crystal & space group & case & functional & result \\
\hline
GdCo$_3$Ga$_2$ & P6/mmm & (10-10) face & DFT (r2SCAN) & specific surface energy 1.64 J/m2 \\
Pb24HfTi7O40 & P1 & - & r²SCANh & volume 18.2 Å3/atom \\